Simulation summary

PBEsol run on chalcopyrite MgSiN₂ finished: volume = 10.7 Å³ per atom